Simulation summary

We ran transition-state theory on HSE06-D3(BJ)//r²SCAN+rVV10 on the reaction SiH3CH3(g) → SiH3* + CH3* (dissociative adsorption) at neighbouring atoms of two dimers in one row (bare Si and bare Si) on Si(001)-(2×1):H surface, apart from the reacting sites (surface supercell of 2.36 nm²) (remark: r2SCAN+rVV10 missed its lab check on barriers) and found that its decadic logarithm of the rate per available site in 1/s, from the gas phase over the barrier, at 1 Torr and 400 °C is -2.6, its decadic logarithm of the rate per available site in 1/s, from the gas phase over the barrier, at 1 Torr and 600 °C is -1.6, its decadic logarithm of the rate per available site in 1/s, from the gas phase over the barrier, at 1 Torr and 800 °C is -0.9, its decadic logarithm of the rate per available site in 1/s, from the gas phase over the barrier, at 1 Torr and 1000 °C is -0.5, its lg(k/s⁻¹), adsorbed state → TS, at 400 °C is 4.7 and its lg(k/s⁻¹), adsorbed state → TS, at 600 °C is 6.3. When the ligand transfer F* + SiCl3(CH3) → Cl* + SiFCl2(CH3), which hands Cl to a top Si atom (originally bonded to 3 O and 1 F) on α-cristobalite SiO₂(101) with 4.9 × 10¹⁴ F atoms per cm² (cell area 1.63 nm²) is calculated with transition-state theory on ωB97M-V//r²SCAN+rVV10 (remark: r2SCAN+rVV10 missed its lab check on barriers), the log10 of the rate in s⁻¹ at which a free site reacts over the barrier with the gas at 1 Torr, 150 °C is -19.9, the log10 of the rate in s⁻¹ at which a free site reacts over the barrier with the gas at 1 Torr, 250 °C is -16.0, the log10 of the rate in s⁻¹ at which a free site reacts over the barrier with the gas at 1 Torr, 350 °C is -13.3, the log10 of the rate coefficient in s⁻¹ for crossing the activation barrier from the adsorbed state, 150 °C is -12.8, the log10 of the rate coefficient in s⁻¹ for crossing the activation barrier from the adsorbed state, 250 °C is -8.1 and the log10 of the rate coefficient in s⁻¹ for crossing the activation barrier from the adsorbed state, 350 °C is -5.0.